Within transition-state theory on optB88-vdW//r²SCAN+rVV10, the reaction Ru(tmm)(CO)3 → C7H5O3Ru* + H* (by C-H scission; Ru(tmm)(CO)3 = tricarbonyl(trimethylenemethane)ruthenium) at a full inhibitor layer of acetylacetone (enol) (bound by Hacac → C5H7O2* + ½ H2; 2.5 per nm²) on bare Ru(0001) (1.57 nm² cell, gas at 10 Pa) (remark: not checked against measurements; assumes that the H is carried off; with estimated vibrations) is found to have a base-10 logarithm of the per-site net rate in s⁻¹ at 150 °C, assuming no competing reactions of -16.1, a base-10 logarithm of the per-site net rate in s⁻¹ at 250 °C, assuming no competing reactions of -13.3 and a base-10 logarithm of the per-site net rate in s⁻¹ at 350 °C, assuming no competing reactions of -11.3.
Within transition-state theory on r²SCAN+rVV10, the reaction N-H* + Hf(OiPr)4 → N-Hf(OiPr)3* + iPrOH (Hf(OiPr)4 = tetraisopropoxohafnium) at a full inhibitor layer of acetylacetone (enol) (bound by Hacac + NH2* → C5H7O2* + NH3; 3.4 per nm²), less one molecule per cell, on amorphous Si3N4 with 4.3 NH2 and 4.3 NH per 100 Å² of surface (1.16 nm² cell, gas at 10 Pa) (remark: not checked against measurements; crowded by its periodic images; from a constrained structure, not a true saddle; its edge-sharing tetrahedra may be unusually reactive; one patch of a glass that a learned potential made; the slab has a lower form; with estimated vibrations) is found to have a base-10 logarithm of the per-site net rate in s⁻¹ at 150 °C, assuming no competing reactions of -22.4, a base-10 logarithm of the per-site net rate in s⁻¹ at 250 °C, assuming no competing reactions of -19.3 and a base-10 logarithm of the per-site net rate in s⁻¹ at 350 °C, assuming no competing reactions of -17.2.
The reaction HfCp(NMe2)3 → C11H22HfN3* + H* (by C-H scission; HfCp(NMe2)3 = (cyclopentadienyl)tris(dimethylamido)hafnium) at a full inhibitor layer of N,N-dimethylaniline (bound by PhNMe2 → C8H10N* + ½ H2; 2.0 per nm²), less one molecule per cell, on bare W(110) slab (1.48 nm² cell, gas at 10 Pa) was studied in transition-state theory on r²SCAN+rVV10 (remark: not checked against measurements; assumes that the H is carried off; with estimated vibrations), where its base-10 logarithm of the per-site net rate in s⁻¹ at 150 °C, assuming no competing reactions equals 4.1, its base-10 logarithm of the per-site net rate in s⁻¹ at 250 °C, assuming no competing reactions equals 4.1 and its base-10 logarithm of the per-site net rate in s⁻¹ at 350 °C, assuming no competing reactions equals 4.0.
The reaction Ru(tmm)(CO)3 → Ru(tmm)(CO)2* + CO (Ru(tmm)(CO)3 = tricarbonyl(trimethylenemethane)ruthenium) at a full inhibitor layer of 1,3-dimethylimidazol-2-ylidene (bound by IMe + H* → C5H9N2*; 0.7 per nm²) on OH-terminated amorphous SiO2 (4.1 OH nm⁻²) (1.45 nm² cell, gas at 10 Pa) was studied in transition-state theory on ωB97M-V//r²SCAN+rVV10 (remark: not checked against measurements; from a constrained structure, not a true saddle; one patch of a glass that a learned potential made; the slab has a lower form; with estimated vibrations), where its base-10 logarithm of the per-site net rate in s⁻¹ at 150 °C, assuming no competing reactions equals -13.2, its base-10 logarithm of the per-site net rate in s⁻¹ at 250 °C, assuming no competing reactions equals -11.0 and its base-10 logarithm of the per-site net rate in s⁻¹ at 350 °C, assuming no competing reactions equals -9.5.